Computed values

amorphous SiO2 structure of typical density obtained via bond-switching moves, reaction Si-O + HBr → Si-Br + H-O of one molecule with one Si-O bond, reactant complex, one 1.63 Å Si–O bond chosen for a low-energy product, attacked Si bonded to 4 O, leaving O bonded to 2 Si at 133° to the reacting bond by r2SCAN+rVV10 (remark: the glass is a bond-switching model) → Si(attacked)–O(leaving) distance 1.64 angstrom, d(Si–Br) between the attacked atom and the Br from the molecule 4.14 angstrom, distance between the Br of the molecule and the transferred H 1.43 angstrom, interatomic distance between the departing O and the migrating H 1.99 angstrom
In2O3 with an amorphous structure, O atom (neighbours In at 2.17 Å (which has 6 O), In at 2.18 Å (6 O), In at 2.29 Å (6 O), In at 2.37 Å (6 O)), defect-free quenched configuration #5, spectral broadening 1 eV, measured ZnO peak used as the energy calibration standard by LAK with a full core hole on r2SCAN geometries (remark: such values missed their lab check; a learned potential made the glass) → onset energy of the oxygen K-edge NEXAFS spectrum at the 0.25 Mb level 531.04 eV, normalized first moment of the O K-edge XAS spectrum over 528–548 eV 538.07 eV, energy position of peak 1 of 2 in the O K-edge X-ray absorption near-edge structure 532.9 eV, energy of the 2nd of 2 peaks in the O K-edge XANES 537.6 eV
HfZrO4 (HZO) (Pc), Rh_Hf defect, polar orthorhombic phase, Hf and Zr in alternate (001) planes, charge 0, spin 1/2, about C1 symmetry, nucleus: Zr with 7 O at 2.08 to 2.30 Å, 3.65 Å from the atom with the most spin by DD-PBE0 on HSE06 geometries (remark: hardly checked against measurements for such a metal; the isotropic part is numerically unsure by about 3 MHz; the isotropic part lacks core polarization) → ⁹¹Zr Fermi contact term A_iso -6.73 MHz
GaN (gallium(III) nitride), Os_Ga defect, charge 0, spin 1/2, about Cs symmetry, nucleus: N with 3 Ga at 1.93 to 1.96 Å and 1 Os at 1.98 Å, 1.98 Å from the atom with the most spin by r2SCAN on HSE06 geometries (remark: in a test radical the isotropic part was over 25% off the all-electron value) → isotropic hyperfine parameter A_iso of ¹⁴N 3.28 MHz, ¹⁴N dipolar HFCC A_dip (A∥ = A_iso + 2A_dip) 3.94 MHz
amorphous In-Ga oxide (In:Ga = 1:5), O atom (neighbours Ga at 1.83 Å (which has 4 O), Ga at 1.86 Å (4 O), In at 2.27 Å (5 O); 3.31 Å from the defect) at an O vacancy (charge 0; the missing O was bonded to 3 Ga; nearest metals Ga at 1.7 Å, Ga at 2.2 Å, Ga at 2.2 Å, Ga at 3.4 Å and Ga at 3.5 Å) by LAK on r2SCAN geometries (remark: such values missed their lab check; a learned potential made the glass; includes a lasting rearrangement of the glass) → ¹⁷O quadrupolar coupling constant C_Q 5.16 MHz, asymmetry parameter of the nuclear quadrupole interaction 0.17
3C-silicon carbide (F-43m), Mn_i defect, charge state +1, free-carrier scattering neglected, defect concentration 1 × 10²⁰ cm⁻³ by r2SCAN + T-matrix and Boltzmann transport (remark: this method missed its lab check on dopants that give free carriers; the defect's scattering is probably a little low; may not be converged in the phonon mesh) → phonon thermal conductivity at room temperature including only the defect's force-constant perturbation and not its mass 340 W/m-K
the gas-phase silylation Co(tmeda)Cl2 + SiH2Cl2 → Co(SiHCl2)(tmeda)Cl + HCl, tmeda: tetramethylethylenediamine by ωB97M-V//ωB97X-D3(BJ) (remark: not checked against measurements) → molar reaction enthalpy Δ_rH at T = 298 K 113.0 kJ/mol, Gibbs free energy of reaction at 100 °C and 1 bar 122.3 kJ/mol, Gibbs free energy of reaction at 200 °C and 1 bar 125.5 kJ/mol, Gibbs free energy of reaction at 300 °C and 1 bar 128.6 kJ/mol, Gibbs free energy of reaction at 400 °C and 1 bar 131.8 kJ/mol
otherwise uncovered Si0.5Ge0.5(001)-2×1, commensurate with the silicon lattice at −2.0% strain, reaction GaCH3* → Ga* + CH3* (decomposition of an adsorbed fragment; the group's CH3 moves to a surface Ge atom that is bonded to its site) bridging neighbouring atoms of two dimers in one row (Si and Si), surface supercell of 2.36 nm² by rev-vdW-DF2//r2SCAN+rVV10 (remark: r2SCAN+rVV10 missed its lab check on barriers; one random arrangement of the alloy; the reference surface relaxed to a lower form) → activation energy 1.00 eV, reverse activation barrier E_a(rev) 1.52 eV